Computed values

When the transfer of one hydrogen atom from Si2H6* to the surface, leaving SiH3SiH2*, on NiSi(111) (Ni/Si-terminated, 2.6 preadsorbed PF3/nm²) (surface cell area 1.16 nm²) is calculated with optB88-vdW//rev-vdW-DF2 (remark: the same calculation in rev-vdW-DF2 missed its lab check on clean surfaces' barriers; the layer rearranges into a higher form than its reference, and a lower one may exist; any barrier to entering the layer is left out), the apparent activation barrier, referenced to the gas-phase reactant is 0.08 eV.